Computed values

* PbNi$_{4}$Ce [#65]: DFT (PBE) enthalpy of formation -0.21 eV per atom
* defect pyrochlore W$_{2}$CsO$_{6}$: PW91 (remark: doubtful: it includes the strain energy of another functional's geometry) enthalpy of formation -2.22 eV per atom
* Si$_{2}$CGe [#187]: rev-vdW-DF2 enthalpy of formation 1.20 eV per atom
* Ta3Sn [Pm-3n]: PET-OMAD-S (machine-learned potential) enthalpy of formation -0.09 eV per atom
* AlRu$_{2}$Nb [#225]: DFT (PBE) enthalpy of formation -0.65 eV per atom
* CoCu$_{3}$Sb$_{2}$ [#99]: DFT (r2SCAN) (remark: doubtful: it includes the strain energy of another functional's geometry) enthalpy of formation 0.15 eV per atom
* Nb$_{3}$TaP$_{4}$ [#25]: WC enthalpy of formation -1.08 eV per atom
* C3Si5 [Pm]: DFT (LDA) (remark: doubtful: it includes the strain energy of another functional's geometry) enthalpy of formation 0.27 eV per atom
* CdTi4P4S [I4/mmm]: DFT (PBE) (remark: doubtful: it includes the strain energy of another functional's geometry) enthalpy of formation -0.61 eV per atom
* Fe2CoNi2 [I4mm]: DFT (PBEsol) enthalpy of formation 0.01 eV per atom
* PdCu2AuSn2 [I4mm]: LAK enthalpy of formation -0.06 eV per atom
* AgPtTi$_{2}$ [#123]: DFT (PBE) enthalpy of formation -0.41 eV per atom
* Ti2Fe4SnC [R-3m]: DFT (PBEsol) enthalpy of formation 0.09 eV per atom
* HfTiCN [#119]: rev-vdW-DF2 (remark: doubtful: it includes the strain energy of another functional's geometry) enthalpy of formation -1.53 eV per atom
* Al$_{3}$Cu$_{3}$Ir$_{2}$ [#187]: PET-OMAD-S (machine-learned potential) enthalpy of formation -0.31 eV per atom
* PbZn5S3Se3 [Cm]: DFT (r2SCAN) enthalpy of formation -0.77 eV per atom